Calculated properties

| compound | case | method | remark | result |
|---|---|---|---|---|
| the reaction CH3CH2CH2CH* → CH3CH2CH2C* + H* on Ni/Si-terminated NiSi(111) | - | r2SCAN+rVV10//rev-vdW-DF2 | not checked against measurements | energy change of the surface reaction, each species adsorbed on its own -0.01 eV |
| reaction Ir(EtCp)* + O* → Ir* + cyclo[C(CH2CH3)(O)CHCHCHCH]* on Ir(211) | - | RPBE//rev-vdW-DF2 | this method puts whole depositions too far uphill | energy change of the surface reaction, each species adsorbed on its own 0.89 eV |
| hydrogen-covered silicon (001)-2×1 surface with a single subsurface arsenic atom immediately under the reacting site | reaction H* + H* → H2(g) (recombinative desorption) at neighbouring atoms of two dimers in one row (Si-H and Si-H), 2.36 nm² cell | r2SCAN+rVV10 | not checked against measurements | overall reaction energy, products separated 1.32 eV; reaction energy, final state = products on the surface before desorption 1.28 eV; E_des of the gaseous product 0.04 eV |
| the reaction CH2CH* → CH2C* + H* on Si-terminated tetragonal MoSi2(112) | - | rev-vdW-DF2 | not checked against measurements; the surface itself rearranges | energy change of the surface reaction, each species adsorbed on its own -0.24 eV |
| hydrogen abstraction from HCOOH* by acac*, yielding HCOO* and Hacac*, on Mo(110) | Hacac: acetylacetone (enol), acac: acetylacetonate | r2SCAN+rVV10//rev-vdW-DF2 | not checked against measurements | energy change of the surface reaction, each species adsorbed on its own 0.05 eV |
| dissociation of adsorbed CH3CH(CH3)C(CH3)CH3 into adsorbed CH3C(CH3)C(CH3)CH3 and H on Ru(10-15) | - | r2SCAN+rVV10//rev-vdW-DF2 | not checked against measurements | energy change of the surface reaction, each species adsorbed on its own -0.79 eV |
| fluorinated m-HfO2(-111) with 18.3 F/nm² | ligand transfer F* + BCl3 → Cl* + BFCl2, which hands Cl to a top Hf atom (originally bonded to 5 F and 3 O), 1.31 nm² cell | r2SCAN+rVV10 | not checked against measurements; a surface atom is also pulled from its site; the product has a lower form; the starting site has a lower form; the surface is metastable, as it has a lower form | ΔE (separated reactants → separated products) 0.56 eV; desorption energy (E_des) of the gas-phase product 0.65 eV |
| Si3H8* decomposition to SiH3SiH2* + SiH3* on an Si-terminated MnP-type RhSi(011) slab with axes labelled so that b < a < c | - | r2SCAN+rVV10//rev-vdW-DF2 | not checked against measurements; an adsorbate has partly split | energy change of the surface reaction, each species adsorbed on its own -1.83 eV |
| reaction Ti(N(CH3)2)* → Ti* + N(CH3)2* on N/Ti-terminated TiN(100) | - | RPBE//rev-vdW-DF2 | this method puts whole depositions too far uphill | energy change of the surface reaction, each species adsorbed on its own 1.11 eV |
| bare Cu(111) | reaction Hf(NMe2)4 → Hf(NMe2)3* + NMe2* (Hf(NMe2)4 = tetrakis(dimethylamido)hafnium) at a full inhibitor layer of 3-hexyne (bound by hexyne → C6H9* + ½ H2; 2.7 per nm²), less one molecule per cell,, 1.48 nm² cell | r2SCAN+rVV10 | not checked against measurements; the inhibitors move aside, over an unknown barrier | ΔE_rxn (separated reactants → adsorbed products) 0.18 eV |
| Cu2O(100) with 5.6 bridging OH/nm² (model of native copper oxide) | reaction Mo(MeCp)(CO)2(NO) → Mo(CO)2(NO)* + MeCp* (Mo(MeCp)(CO)2(NO) = dicarbonyl(methylcyclopentadienyl)(nitrosyl)molybdenum), 1.43 nm² cell | optB88-vdW//r2SCAN+rVV10 | not checked against measurements | reaction energy to the adsorbed products relative to the separated reactants (annealed surface) 0.67 eV |
| amorphous MoO3 with 4.1 × 10¹⁴ OH/cm² (model of Mo native oxide) | reaction [C4H9O3P]H* + MoO2Cl2 → [C4H9O3P]MoO2Cl* + HCl at a full inhibitor layer of butylphosphonic acid (bound by BuPO3H2 + OH* → PC4H10O3* + H2O; 3.4 per nm²), 1.46 nm² cell | rev-vdW-DF2//r2SCAN+rVV10 | not checked against measurements; a chelated product may be lower; one patch of a glass that a learned potential made | ΔE_rxn (separated reactants → adsorbed products) -0.30 eV; reaction energy between isolated reactants and isolated products -0.06 eV |
| dissociation of adsorbed SiClOH into adsorbed SiOH and adsorbed Cl on the Ru/Si-terminated (110) surface of CsCl-type RuSi | - | RPBE//rev-vdW-DF2 | not checked against measurements | energy change of the surface reaction, each species adsorbed on its own 0.57 eV |
| amorphous Si36N22C28H54 (SiCN:H, [H] = 39 at.%) | reaction Si-C + H2O → Si-OH + H-C of one molecule with one Si-C bond, mean over 3 typical bonds | PBE0-D3(BJ) on r2SCAN+rVV10 geometries | the same calculation in r2SCAN+rVV10 missed its lab check on reaction energies; the glass is a bond-switching model | reaction energy relative to the gas-phase molecule and the pristine glass (negative = exothermic) 0.60 eV |
| decomposition of surface-bound CH4 to surface-bound CH3 and H on Rh(111) with 4.0 coadsorbed CHC per nm² | 1.01 nm² cell | optB88-vdW//rev-vdW-DF2 | not checked against measurements; the surface itself rearranges; the layer rearranges into a lower form than its reference | energy change of the surface reaction, each species adsorbed on its own 0.24 eV |
| a-SiO2 (4.1 OH/nm²) | reaction O-H* + RuCpEt(CO)2 → O-Ru(C5H5)(CO)2* + C2H6 (RuCpEt(CO)2 = dicarbonyl(cyclopentadienyl)(ethyl)ruthenium) at a full inhibitor layer of (dimethylamino)trimethylsilane (bound by SiMe3(NMe2) + H* → SiC3H9* + C2H7N; 2.8 per nm²), less one molecule per cell,, 1.45 nm² cell | r2SCAN+rVV10 | not checked against measurements; one patch of a glass that a learned potential made; the slab has a lower form | ΔE_rxn (separated reactants → adsorbed products) -0.17 eV; reaction energy between isolated reactants and isolated products -0.34 eV |